Calculated properties

| crystal | space group | case | method | result |
|---|---|---|---|---|
| Al2S3 | I41/amd | - | r2SCANh | magnetic moment per atom 0.00 μB per atom |
| CaFeN | P4₂/mmc | - | r2SCAN meta-GGA | incompressibility 98 GPa |
| RbInBr₂ | Pnma | - | r2SCAN+rVV10 | calculated density 4.10 g/cm^3; energy relative to competing phases 18 meV per atom; atomisation energy per atom 2.97 eV per atom |
| rhombohedral As₂Te₃ | - | - | optB86b-vdW | magnetic moment per atom 0.00 μB per atom |
| Sr₃WO₆ | Pnma | temperature: 300 | r2SCAN+U | largest eigenvalue of κ_lat (r2SCAN+U, phonon BTE, T = 300 K) 1.45 W/m·K; r2SCAN+U BTE mean phonon thermal conductivity at 300 K neglecting phonon-isotope scattering 1.40 W/m·K; four-phonon contribution to the total scattering rate of heat-carrying phonons at 300 K (BTE, r2SCAN+U) 9.1 %; Λ50 (r2SCAN+U phonon BTE, 300 K) 17.3 nm; κph,a (300 K, r2SCAN+U BTE) 1.35 W/m·K; lattice thermal conductivity along the b axis at 300 K (BTE, r2SCAN+U) 1.45 W/m·K |
| La₂Pd₅Au₁₂ | R3̄m | - | r2SCAN meta-GGA | shear modulus 30 GPa; Young modulus 84 GPa |
| WMo2O6 | P42/mnm | double counting: following, bands: r2scan, kelvin: 600, wavelength: 633 | r2SCAN+DMFT at 600 K with no U on the anions, paramagnetic, at long wavelengths | long-wavelength refractive index from DMFT 3.87 |
| Na₂Cr₃Hf₄Si₃O₂₄ | P1 | - | r2SCAN, of the electrons alone, at long wavelengths | refractive index 1.827; birefringence Δn 0.058 |